Calculations on CsRb4CuSb2 (#166) with SevenNet-0 (machine-learned potential) yield a Hill shear modulus of 4.21 GPa, an isotropic Young's modulus in the Voigt–Reuss–Hill (VRH) scheme of 11.38 GPa, an elastic stiffness constant C11 of 21.16 GPa, an elastic stiffness constant C12 of 10.05 GPa, an elastic stiffness constant C13 of 6.84 GPa and an elastic stiffness constant C33 of 25.56 GPa.
Calculations on BaPd2Ga (#166) with SevenNet-0 (machine-learned potential) yield a Hill shear modulus of 19.37 GPa, an isotropic Young's modulus in the Voigt–Reuss–Hill (VRH) scheme of 52.21 GPa, an elastic stiffness constant C11 of 95.32 GPa, an elastic stiffness constant C12 of 55.03 GPa, an elastic stiffness constant C13 of 35.28 GPa and an elastic stiffness constant C33 of 80.47 GPa.